Calculated properties

an interstitial N2 molecule in amorphous In-Ga-Zn oxide (In:Ga:Zn = 1:4:1), at a site beside a void where it rests at charge 0 as an N2 molecule, with N bonded to no metal, and N bonded to no metal, Fermi level at the conduction band minimum, against N2 gas
functional: r2SCAN
remark: a learned potential made the glass; not checked against measurements; without dispersion; one site in one model
formation energy in charge state 0: 1.54 eV

free-standing (111) slab of polar orthorhombic (Pca21) Hf0.5Zr0.5O2 with 5 cation layers, polar c axis, alternating Hf/Zr planes, 4 × (O → 2 F) per 45 Å² surface cell on each side
functional: LDA on r2SCAN+rVV10 geometries
remark: not checked against measurements
bulk energy of the parent phase with respect to monoclinic P21/c bulk: 43.3 meV per cation
E_vac(P+ face) − E_vac(P− face): -0.61 eV

interstitial oxygen in amorphous indium gallium zinc oxide (In:Ga:Zn = 1:3:2), at a site where it rests at charge 0 as a peroxide ion, with O bonded to Ga at 1.88 Å, Zn at 2.08 Å, and O bonded to Ga at 1.84 Å, Fermi level at the conduction band minimum, against ½O2
functional: HISS
remark: a learned potential made the glass; not checked against measurements, and a related check on crystals missed; a single hole may be bound too weakly; one site in one model
formation energy in charge state -1: -0.23 eV

thermal ALD of Ir on Ir(111) using sequential exposures to Ir(acac)(CO)2, O2 and CH3OH, doses: 10 Pa for 2 s then 100 Pa for 10 s then 100 Pa for 10 s, with 5 s purges, acac: acetylacetonate
functional: a mean-field microkinetic model on r2SCAN+rVV10//rev-vdW-DF2 (worse than guessing on published processes)
remark: this model missed its lab check; the model has no sink for the precursor's carbon, so any that stays limits growth; unlimited, CVD-like growth from an endless supply of gas, with solid C favoured
net Ir deposition per ALD cycle at 400 °C: 7.6 atoms/nm²

polar orthorhombic (Pca21) ZrO2 with Lu on 12.5% of the cation sites and Nb on 12.5% of the cation sites, stress-free, one quasi-random Zr24Lu4Nb4O64 cell, uniform polarization reversal with the polar and spacer layers swapping roles
functional: r2SCAN+rVV10
remark: not checked against measurements
E_reversed − E_initial (dopants fixed in place): -3.5 meV per formula unit
spontaneous polarization Ps (half the switched charge along c): 53.3 μC cm⁻²

gas-phase dissociative electron attachment e⁻ + SnMe(NMe2) → SnMe⁻ + NMe2
functional: B2GP-PLYP-D3(BJ)//ωB97X-D3(BJ)
remark: not checked against measurements
reaction threshold energy from thermochemistry at 0 K: 1.95 eV

thermal ALD of NiAl on Al/Ni-terminated NiAl(110) from Ni(CO)4, then AlCl3, then H2, doses: 10 Pa for 2 s then 100 Pa for 10 s then 100 Pa for 10 s, with 5 s purges
functional: a mean-field microkinetic model on optB88-vdW//rev-vdW-DF2 (worse than guessing on published processes)
remark: this model missed its lab check; growth from the precursor alone may be false; the model has no sink for the precursor's carbon, so any that stays limits growth; unlimited, CVD-like growth from an endless supply of gas, off the film's composition; the precursor alone deposits more if its residues can form a compound
net Al deposition per ALD cycle at 300 °C: 2.5 atoms/nm²
net Ni deposition per ALD cycle at 300 °C: 3500 atoms/nm²
net Al deposition per ALD cycle at 400 °C: 2.7 atoms/nm²
net Ni deposition per ALD cycle at 400 °C: 1500 atoms/nm²

stepped H-terminated 4H-SiC(0001) surface with bilayer-high steps, reaction H* + H* → H2(g) (recombinative desorption) at an atom of a step's edge and the lower terrace's nearest (C-H and Si-H), A = 2.62 nm² per surface cell
functional: HSE06-D3(BJ)//r2SCAN+rVV10
remark: r2SCAN+rVV10 missed its lab check on barriers
Ea: 4.00 eV
energy barrier of the reverse surface reaction, from adsorbed products: 0.17 eV

Mo in Im-3m, Sc on Mo's site
functional: PBEsol
remark: this method missed its lab check
hydrostatic strain-induced shift in formation energy at ΔV/V = -1.5%: 64 meV
hydrostatic strain-induced shift in formation energy at ΔV/V = +1.5%: -70 meV
formation energy relative to the unstrained crystal at -2% biaxial strain in the (110) plane: 87 meV
formation energy relative to the unstrained crystal at +2% biaxial strain in the (110) plane: -105 meV
strain-induced shift in formation energy, uniaxial stress along [100], ε = -1%: 22 meV
strain-induced shift in formation energy, uniaxial stress along [100], ε = +1%: -22 meV

SrZrO3 perovskite, biaxially strained (001) film, ε = 0%, Pnma structure, apc ≤ bpc, single domain, clamped (constant strain), T = 0 K
functional: LDA
remark: not checked against measurements
average static permittivity ⟨εs⟩: 33.5
static k value in the film thickness direction: 32.7
static dielectric constant along a: 31.7
εb(0): 36.1
static relative permittivity along the c axis: 32.8

gaseous Rh(EtCp)(CO), name: carbonyl(ethylcyclopentadienyl)rhodium
functional: ωB97M-V//ωB97X-D3(BJ)
remark: a ground state's spin is unsure
energy of the relaxed cation relative to the cation at the neutral geometry: -0.27 eV
ΔE_relax (anion, neutral geometry → anion geometry): -0.33 eV

rock-salt magnesium monoxide, Ti atom occupying a Mg lattice site
functional: DD-RSH-CAM
remark: less sure for a partly filled d or f shell; a charge may not be stable; the host's gap may be too wide; this method missed its lab check
(−/0) defect level above the top of the valence band: 8.52 eV
(−/0) defect level below the bottom of the conduction band: 0.01 eV